Crystal  System  Theory  Remark  Result
free-standing (100) slab of polar orthorhombic (Pca21) ZrO2 with 3 cation layers  polar axis ∥ c, adsorbate-free  r2SCAN+rVV10  not checked against measurements; it may have no barrier to the lower form; only metastable  mean bond length of O bound to 2 cations (at the face with the higher vacuum level) 1.97 Å; mean Bader charge of O bound to 2 cations (at the face with the higher vacuum level) -1.20 e; mean bond length of O bound to 3 cations (at the face with the higher vacuum level) 2.16 Å; mean Bader charge of O bound to 3 cations (at the face with the higher vacuum level) -1.36 e
m-Hf0.5Zr0.5O2 (010) slab in vacuum (P21/c, 5 cation layers)  interleaved Hf and Zr atomic planes, adsorbate-free  r2SCAN+rVV10  not checked against measurements  mean bond length of O bound to 2 cations (at the surface) 1.98 Å; mean Bader charge of O bound to 2 cations (at the surface) -1.24 e; mean bond length of O bound to 4 cations (at the surface) 2.22 Å; mean Bader charge of O bound to 4 cations (at the surface) -1.37 e
free-standing fluorite (Fm-3m) CeO2(100) slab with 4 cation layers  before adsorption  r2SCAN+rVV10  not checked against measurements  mean bond length of O bound to 2 cations (at the surface) 2.17 Å; mean Bader charge of O bound to 2 cations (at the surface) -1.12 e; mean bond length of O bound to 4 cations (at the surface) 2.37 Å; mean Bader charge of O bound to 4 cations (at the surface) -1.22 e